First-principles data

Ge7S2Se3Te2 (space group Cm), neutral S-on-Te antisite (site 2 of 2), 42-atom cell | DFT-HSE06 | computed maximum gap around the Fermi energy 0.482 eV | computed highest occupied to lowest unoccupied eigenvalue gap 0.482 eV
monoclinic LaCa$_{4}$B$_{3}$O$_{10}$ (space group Cm, No. 8), Cl-on-O substitution (site 2 of 6), 1 out of 20 | SCAN+rVV10 (remark: doubtful: it includes the strain energy of another functional's geometry) | substitutional energy 5.1 eV
tetragonal SnGe$_{4}$SiN$_{8}$ (space group I-4, No. 82), neutral vacancy on the Ge sublattice, supercell of 28 atoms | DFT-r2SCAN | net spin magnetisation per cell 4 μ_B | max. atomic spin moment m$_{s}$ 0.644 μ_B
tetragonal Al$_{3}$ZnAu$_{4}$Sr$_{2}$ (space group P-4m2, No. 115), Ag-on-Au substitution (site 2 of 3), 5% Ag-doped | MGGAC | DOS near E$_{F}$ (about ±0.4 eV) 0.466 states/eV per atom
orthorhombic AgK$_{2}$Sb (space group Cmcm, No. 63) | DFT-HSE06 | length of lattice vector a 10.55 angstrom | unit-cell edge length b 8.370 angstrom | c-axis lattice parameter 6.322 angstrom | ρ$_{calc}$ 3.663 g/cm3 | mean nearest-neighbour distance 3.152 angstrom | mean Ag–neighbor distance (2 nearest neighbors) 2.707 angstrom
monoclinic VTi$_{2}$Se$_{6}$ (space group C2/m, No. 12), nanosheet, N = 2 layers | optB88-vdW | net magnetization 0.1 Bohr magnetons per atom
hexagonal ruthenium trioxide (space group P6$_{3}$22, No. 182) | DFT-PBEsol | DOS near E$_{F}$ (about ±0.4 eV) 0.441 states/eV per atom
rhombohedral Ag$_{7}$MgAu$_{4}$Pt$_{4}$ (space group R3m, No. 160) | WC (remark: doubtful) | DOS near E$_{F}$ (about ±0.4 eV) 0.399 states/eV per atom
tetragonal Pd$_{6}$PtV (space group P4/mmm, No. 123) | SevenNet-l3i5 (machine-learned potential) | V/N 15 Å³ per atom
Ta3NbIr2Al6 (space group P3m1) | DFT-r2SCAN | V/N 15 Å³ per atom
tetragonal NiMoNb$_{2}$Ti$_{2}$ (space group P4mm, No. 99) | HSEsol | V/N 15 Å³ per atom
tetragonal CoPt$_{4}$ (space group I4/m, No. 87) | TASK | DOS near E$_{F}$ (about ±0.4 eV) 1.006 states/eV per atom | spin polarisation of the electronic states near the Fermi level -44.17 % | max. atomic spin moment m$_{s}$ 2.334 μ_B
In2S2Se (space group C2/c), (001) surface, 14.9 Å film | TM | conduction band minimum below the vacuum level 5.4 eV
rhombohedral Y$_{4}$LaSe$_{5}$ (space group R-3m, No. 166), neutral native Se interstitial, supercell of 30 atoms | DFT-PBEsol | DOS near E$_{F}$ (about ±0.4 eV) 0.445 states/eV per atom
tetragonal Ga$_{4}$NiTi$_{5}$ (space group P4/mmm, No. 123) | DFT-HSE06 (remark: doubtful: it includes the strain energy of another functional's geometry) | formation energy from the elements -0.5 eV per atom
monoclinic Nb$_{2}$Te$_{3}$ (space group P2$_{1}$/m, No. 11) | DFT-PBEsol | V/N 24 Å³ per atom
tetragonal Bi$_{2}$SnGa$_{2}$ (space group I4/mmm, No. 139) | HISS | DOS near E$_{F}$ (about ±0.2 eV) 0.372 states/eV per atom
monoclinic Nb$_{2}$TiSi$_{3}$Ge$_{3}$ (space group C2, No. 5) | DFT-PBEsol | compression modulus 163 GPa
rhombohedral Al$_{4}$InAsSb$_{4}$ (space group R3m, No. 160), Pb-on-In substitution, 1 out of 4 | DFT-HSE06 | substitutional energy 1.3 eV
TaNbNi (space group Fddd), (010) surface, 8.4 Å film | DFT-r2SCAN | DOS near E$_{F}$ (about ±0.2 eV) 1.011 states/eV per atom
monoclinic Sb$_{2}$CrS$_{6}$ (space group C2/m, No. 12) | rVV10 | net magnetization 0.2 Bohr magnetons per atom
rhombohedral Y$_{2}$Mg$_{9}$Sr (space group R-3m, No. 166), neutral vacancy on the Y sublattice, pure-element reservoirs, 48-atom supercell | DFT-r2SCAN | E$_{f}$ 2.1 eV
orthorhombic Cu$_{2}$GeS$_{2}$Se(010) slab (space group Imm2, No. 44), 11.2 Å thick layer | DFT (LDA) (remark: doubtful: it includes the strain energy of another functional's geometry) | surface formation energy 0.6 J m-2
orthorhombic RuY$_{3}$Ba (space group Pmma, No. 51) | DFT-PBEsol | compression modulus 30 GPa